Calculated properties

At the HSE06 with spin-orbit coupling where it matters, averaged at 300 K, over all directions level, CdCu$_{2}$Se$_{4}$Si in Pmn2$_{1}$, no. 31 shows an average effective mass of holes with the HSE06 hybrid functional of 0.76 m0.
At the r2SCAN+rVV10 level, C2SO4F4 in P21/c shows an E$_{ST}$(h⁺) of 0.878 eV and a self-trapped hole level depth of 1.85 eV.